Relaxed structures from a DFT study of amorphous Ru36Al24O40; melt-quenched

They can include metastable forms, forms that only their symmetry keeps from distorting, and reference structures, such as a clean host or a free molecule. Many lattices were held, and may come from another functional. Learned potentials proposed many of the starting structures, and made any amorphous part.

A cell of the glass (34 Al, 56 O and 50 Ru atoms), relaxed in PBEsol with its volume free:
140
Lattice="12.0582 0 0 0 12.0582 0 0 0 12.0582" pbc="T T T"
Al 3.533 2.246 0.014
Ru 0.186 6.163 0.199
Ru 12.025 11.188 0.2
O 2.247 8.916 0.448
Al 5.432 11.613 0.461
O 3.709 5.803 0.768
O 4.27 0.769 1.043
Al 3.298 7.575 1.05
Ru 10.831 8.522 1.149
Ru 2.275 11.877 1.263
O 8.417 8.981 1.383
Ru 10.628 0.761 1.506
Ru 0.89 2.022 1.501
O 4.054 3.078 1.509
O 8.644 6.132 1.524
O 8.621 0.608 1.669
Al 8.326 10.881 1.713
O 6.462 11.021 1.809
Al 4.383 4.695 1.943
Ru 0.707 4.534 1.984
Ru 10.659 3.249 2.13
Ru 10.634 5.879 2.134
Ru 1.156 9.683 2.127
O 8.575 3.256 2.291
O 6.083 4.712 2.34
Al 7.82 4.81 2.355
Ru 0.652 7.162 2.468
Al 8.097 7.567 2.486
O 3.79 8.144 2.619
Al 4.499 1.757 2.666
O 6.392 7.482 2.671
Ru 10.821 10.451 2.683
Al 8.041 1.709 2.936
O 6.272 1.408 3.002
Ru 0.555 12.044 3.012
O 8.939 10.765 3.488
Al 5.909 11.592 3.481
O 4.207 0.174 3.63
O 4.023 5.238 3.558
Al 5.213 8.296 3.612
Ru 10.812 8.125 3.745
Ru 2.084 5.436 3.764
Ru 2.697 10.838 3.771
O 7.759 5.615 3.935
Ru 1.569 2.819 3.962
Al 5.856 5.598 4.005
O 8.84 8.049 4.024
Ru 2.247 8.231 3.97
Ru 11.225 1.819 4.107
O 3.526 2.442 4.056
O 5.195 9.975 4.1
Ru 11.675 4.457 4.238
O 9.015 1.339 4.42
Ru 0.457 9.83 4.625
O 5.176 7.053 4.895
Ru 0.358 6.796 5.015
O 6.839 11.648 5.01
Al 8.61 11.757 4.986
O 9.858 4.402 5.225
Ru 1.056 0.359 5.349
Al 3.637 1.021 5.297
O 6.236 4.445 5.41
Al 8.095 4.92 5.545
Al 8.322 8.065 5.674
Al 5.602 10.345 5.876
O 7 9.154 5.998
Ru 0.485 2.702 6.184
Ru 1.695 4.84 6.154
Al 3.982 6.749 6.192
O 4.42 11.697 6.229
O 4.725 2.004 6.344
O 3.677 4.931 6.325
Al 4.972 3.728 6.429
O 7.978 6.514 6.46
Ru 11.328 8.529 6.484
Ru 2.268 9.187 6.514
O 4.34 9.065 6.564
Al 10.128 3.527 6.801
O 9.118 11.546 6.777
O 9.311 8.952 6.899
Ru 0.47 10.793 7.033
O 8.391 3.982 7.068
Ru 1.413 7.134 7.24
Al 5.593 0.596 7.285
O 7.189 1.515 7.463
O 5.145 6.73 7.554
Al 7.629 9.686 7.676
O 6.322 10.911 7.662
Al 8.735 0.816 7.932
Ru 1.172 1.047 7.852
O 9.908 2.104 7.911
Al 6.896 6.563 7.869
Al 10.143 10.369 7.903
Ru 11.066 6.472 8.02
Al 5.15 8.458 8.001
Al 7.272 3.199 8.129
O 5.592 3.805 8.075
Ru 0.201 4.358 8.063
O 6.874 8.262 8.447
Ru 2.353 10.955 8.574
Ru 2.598 5.378 8.744
O 5.055 0.901 8.985
Ru 11.874 8.671 9.017
O 7.211 5.424 9.132
O 8.689 10.197 9.089
Ru 11.514 2.125 9.236
Ru 2.332 8.582 9.278
Ru 3.117 1.08 9.351
Ru 1.838 3.082 9.49
O 4.356 8.866 9.458
Ru 0.096 11.489 9.635
O 8.542 0.553 9.68
Ru 0.801 6.466 9.818
O 7.11 2.97 9.888
Al 5.677 4.25 9.866
O 4.264 5.406 9.932
Al 6.029 1.641 10.286
Ru 11.183 4.492 10.304
Al 7.667 11.203 10.376
Al 7.869 5.74 10.744
Ru 10.454 7.242 10.692
Ru 10.523 9.792 10.749
O 4.808 2.783 10.912
O 9.558 5.257 10.905
O 8.304 7.417 10.876
Ru 10.15 0.422 10.992
Al 5.056 9.229 10.991
O 6.753 9.702 10.992
Ru 2.131 10.587 11.084
Ru 1.401 1.053 11.199
O 6.473 0.254 11.26
Al 4.785 6.11 11.449
Ru 0.589 8.534 11.386
O 6.314 5.226 11.459
Ru 1.173 3.912 11.645
Ru 11.305 2.355 11.743
Al 8.264 8.945 11.655
O 4.26 10.589 11.707
O 8.803 10.849 11.78
O 4.719 7.8 11.921

A cell of the glass (34 Al, 56 O and 50 Ru atoms), relaxed in PBEsol with its volume free:
140
Lattice="12.0666 0 0 0 12.0666 0 0 0 12.0666" pbc="T T T"
Ru 2.2 6.464 0.004
O 11.526 3.459 0.343
Ru 6.088 10.224 0.261
O 8.055 1.542 0.479
Ru 1.281 9.029 0.48
Al 7.96 3.285 0.822
O 11.033 0.924 1.032
Ru 2.494 1.138 0.982
Ru 3.838 9.721 1.041
Al 11.186 11.214 0.958
Al 6.769 0.459 1.099
Al 5.708 5.266 1.078
O 4.067 4.662 1.236
Al 9.247 8.591 1.246
O 7.988 7.313 1.377
O 2.188 3.033 1.649
Al 0.581 3.768 1.591
O 1.181 5.435 1.709
O 9.668 10.405 1.675
O 5.64 1.683 1.812
O 7.145 4.511 1.96
Ru 1.965 11.123 1.975
Ru 4.29 12.023 2.211
O 9.053 2.945 2.314
O 0.93 8.279 2.302
Al 10.453 1.896 2.359
O 0.021 10.765 2.475
O 5.737 6.423 2.592
Al 3.104 4.251 2.706
O 10.194 8.145 2.739
O 7.478 11.822 2.669
Al 1.432 6.742 2.838
O 11.758 2.976 2.928
Al 7.524 6.508 2.893
Al 11.678 9.147 3.063
Al 9.068 11.206 3.131
Al 7.912 3.728 3.398
O 3.088 6.155 3.428
Al 4.476 7.388 3.396
O 10.134 0.528 3.53
Al 5.469 2.226 3.522
Ru 3.792 9.953 3.58
O 4.083 3.246 3.797
O 8.504 5.268 3.951
O 5.176 0.55 4.098
O 5.845 9.833 4.136
Al 6.507 11.448 4.122
O 1.759 4.137 4.198
O 7.807 7.717 4.205
O 6.908 2.724 4.308
Ru 2.485 0.101 4.373
Al 9.527 8.359 4.413
O 8.724 10.032 4.444
O 0.823 6.727 4.469
Al 0.128 3.402 4.597
O 11.204 9.211 4.72
Al 11.169 0.409 4.982
O 0.699 11.691 4.959
O 11.257 4.798 5.094
Al 2.18 5.716 5.093
O 5.278 7.287 5.091
Al 6.535 8.553 5.106
Ru 2.756 2.503 5.267
Al 9.567 5.159 5.35
O 11.29 2.102 5.431
O 9.958 6.93 5.542
O 7.513 11.858 5.507
Al 11.788 6.408 5.925
Ru 3.596 10.407 5.881
O 3.576 5.381 6.045
O 10.322 11.313 6.007
Ru 4.407 0.679 6.108
Al 8.583 10.579 6.288
Al 5.054 6.134 6.436
Al 11.411 9.705 6.425
O 8.847 4.078 6.546
O 6.087 4.729 6.671
O 1.278 5.834 6.737
O 6.968 9.208 6.738
O 12 8.025 6.784
Ru 1.465 11.7 6.839
Ru 6.796 0.975 6.949
O 9.641 9.122 6.899
Ru 0.497 2.194 7.087
Ru 5.026 2.97 7.093
Ru 2.399 4.184 7.346
Al 9.76 7.329 7.425
Ru 9.289 2.194 7.493
Al 7.614 4.912 7.509
O 10.857 5.881 7.566
O 8.005 6.698 7.553
Ru 2.833 1.762 7.654
Ru 5.399 10.878 7.694
O 5.311 7.081 7.908
Ru 2.902 9.5 7.912
Ru 10.855 12.017 7.892
Ru 1.48 7.649 7.956
Al 6.833 7.996 8.134
Ru 8.381 12.035 8.568
Ru 5.061 1.14 8.747
Al 11.946 5.325 8.864
Ru 9.901 9.914 8.988
Ru 0.651 10.15 8.978
Ru 0.865 0.731 9.109
Ru 7.239 2.193 9.099
O 7.526 4.275 9.13
O 9.839 7.902 9.119
Ru 10.791 2.114 9.201
Ru 3.798 7.502 9.183
Ru 3.232 11.592 9.172
Ru 3.78 3.404 9.321
Ru 1.153 3.238 9.403
Ru 2.465 5.589 9.768
O 6.751 8.424 9.838
Ru 5.222 9.869 10.004
O 10.853 5.536 10.327
Ru 1.209 7.737 10.281
Ru 11.083 11.727 10.393
Ru 6.581 0.043 10.461
Al 9.888 6.978 10.6
Ru 2.891 9.513 10.61
Ru 2.676 1.632 10.695
Ru 8.981 1.115 10.807
Al 7.611 4.811 10.76
O 8.213 6.46 10.835
Ru 8.779 10.74 10.861
Al 10.63 3.878 10.979
Ru 5.215 2.208 11.096
Ru 11.491 9.413 11.166
Ru 1.469 11.457 11.4
Ru 0.18 1.669 11.475
Ru 3.042 3.979 11.581
O 8.972 4.025 11.632
Al 7.142 7.712 11.562
Ru 4.215 11.794 11.559
O 6.429 3.942 11.813
Ru 4.09 7.669 11.785
O 5.79 6.57 11.887
O 10.274 7.989 11.97
O 7.952 9.313 12.05

A cell of the glass (34 Al, 56 O and 50 Ru atoms), relaxed in PBEsol with its volume free:
140
Lattice="12.0186 0 0 0 12.0186 0 0 0 12.0186" pbc="T T T"
O 3.902 11.584 0.313
Al 3.977 1.324 0.4
Ru 10.907 7.18 0.386
Ru 4.263 7.379 0.446
O 3.386 9.188 0.445
O 8.017 2.455 0.51
O 9.719 0.626 0.705
Al 1.124 0.77 0.787
Ru 1.443 6.923 0.77
Ru 5.323 4.042 0.933
O 6.765 11.874 0.854
Al 10.203 10.98 1.02
Ru 6.523 6.274 1.147
O 0.293 8.682 1.118
O 1.463 11.072 1.085
O 5.34 2.032 1.245
O 2.498 1.712 1.304
Ru 8.496 7.976 1.285
Ru 3.248 5.201 1.412
Ru 9.215 5.616 1.411
O 8.825 9.98 1.436
Al 10.382 2.141 1.571
Al 3.134 10.485 1.617
Al 7.013 1.527 1.712
Ru 11.765 5.246 1.839
O 11.908 1.312 1.917
Ru 1.654 3.497 1.872
Al 7.538 10.917 2.129
O 11.191 10.864 2.415
Ru 5.827 8.113 2.563
Ru 7.369 4.44 2.78
Ru 3.056 7.303 2.812
Al 0.418 9.648 2.824
O 8.011 0.397 2.92
O 2.286 9.328 2.857
O 3.78 11.291 3.047
O 9.646 2.736 3.051
Ru 5.042 5.62 3.139
Ru 10.448 7.077 3.082
O 6.406 10.014 3.075
O 6.907 2.489 3.332
Al 11.894 0.363 3.51
Ru 8.014 6.915 3.515
O 11.833 8.28 3.838
Ru 0.31 3.984 3.929
Ru 2.573 5.149 3.907
Al 8.877 1.469 4.049
Ru 9.71 4.836 3.967
O 0.934 1.91 4.084
O 0.865 11.018 4.06
Al 4.374 0.448 4.158
O 4.06 2.181 4.234
Al 2.529 10.607 4.261
O 10.397 0.496 4.428
Al 5.598 3.118 4.471
Ru 0.537 6.54 4.607
Al 6.396 10.353 4.812
O 5.834 0.05 4.996
Ru 5.524 7.373 4.96
Al 2.398 1.905 5.054
Ru 6.954 5.284 5.053
O 2.979 0.139 5.259
O 5.084 9.4 5.426
Ru 9.977 6.835 5.541
Ru 2.919 7.141 5.488
O 2.628 9.285 5.454
O 7.883 10.208 5.628
Ru 4.477 5.25 5.73
O 8.898 1.754 5.844
O 6.188 2.41 6.044
Ru 11.264 4.763 6.009
Al 10.361 0.709 6.194
O 2.163 2.83 6.535
Ru 1.826 5.028 6.489
Ru 7.538 7.13 6.646
Al 5.698 0.795 6.731
Al 1.411 8.867 6.732
Al 3.904 9.934 6.724
O 11.863 1.184 6.785
Al 7.795 2.735 6.848
Ru 8.95 5.061 6.84
O 11.707 8.982 6.884
Al 8.09 10.938 7.154
O 9.833 11.321 7.209
Ru 11.93 6.791 7.303
O 4.877 11.339 7.322
Ru 4.839 7.071 7.362
O 7.318 0.504 7.496
Ru 6.343 5.063 7.47
Al 1.082 1.958 7.644
O 2.263 10.127 7.616
Al 10.885 10.085 7.962
O 4.654 8.98 8.102
Ru 2.285 6.868 8.247
O 5.203 1.714 8.383
O 7.204 10.078 8.426
Ru 9.627 6.837 8.543
O 2.146 0.871 8.564
Ru 10.98 4.76 8.568
O 7.729 2.701 8.727
Ru 4.086 5.101 8.681
O 0.334 2.988 8.897
O 9.786 9.059 8.855
Al 5.429 10.484 8.888
O 12.011 11.083 8.934
Al 1.857 11.104 8.994
Al 6.918 1.115 9.156
Ru 1.558 4.649 9.176
Ru 7.015 6.803 9.173
Al 3.807 1.027 9.27
Ru 8.448 4.742 9.387
Ru 6.016 3.685 9.501
Al 8.155 9.015 9.495
O 3.65 11.266 9.546
Ru 4.455 7.712 9.752
O 10.463 1.375 10.012
O 5.91 11.869 9.972
Ru 0.056 6.494 10.063
Al 11.422 11.968 10.335
O 8.081 0.651 10.45
O 5.14 9.465 10.51
Al 11.794 2.578 10.57
O 1.806 10.144 10.572
Ru 2.635 6.349 10.685
O 3.728 1.93 10.785
Ru 3.584 4.001 10.909
Ru 5.539 5.663 10.997
O 7.767 9.835 11.028
O 0.647 1.016 11.129
Ru 8.686 6.629 11.087
Al 3.6 10.316 11.07
Al 7.08 11.429 11.217
Al 9.195 1.679 11.311
Ru 10.53 4.856 11.386
Ru 6.522 8.157 11.479
O 11.17 10.673 11.545
Ru 1.098 4.662 11.719
Ru 7.633 4.332 11.796
Al 0.738 9.888 11.918
O 10.54 2.855 11.962
